Computed values

Calculations on HfZr4S3Se7 (P3m1) with DFT-LDA (remark: doubtful: it includes the strain energy of another functional's geometry) yield a formation energy of -1.43 eV/atom.
Calculations on ordered Cs<sub>0.5</sub>Rb<sub>1.5</sub>Te<sub>0.75</sub>Se<sub>0.25</sub> (Fmm2) with N12 yield a formation energy of -0.88 eV/atom.
Calculations on W<sub>4</sub>Rh (R-3m) with DFT (PBEsol) yield a formation energy of 0.17 eV/atom.
Calculations on Cd2Sn2P3Sb (C2) with hybrid DFT (HSE06) yield a formation energy of -0.12 eV/atom.
Calculations on ordered Cs<sub>1.5</sub>Rb<sub>1.5</sub>Au<sub>2</sub>I (C2/m) with r²SCAN+D3(BJ)-ATM+SOC yield a formation energy of -0.75 eV/atom.
With MACE-MPA-0 (machine-learned potential), we obtain for YCu<sub>2</sub>GeAs (I4mm) a formation energy of -0.54 eV/atom.
With hybrid DFT (HSE06), we obtain for TiRuCN (I-4m2) (remark: doubtful: it includes the strain energy of another functional's geometry) a formation energy of -0.33 eV/atom.
With SevenNet-0 (machine-learned potential), we obtain for Pt<sub>5</sub>PdGe<sub>2</sub>Si (Amm2) a formation energy of -0.51 eV/atom.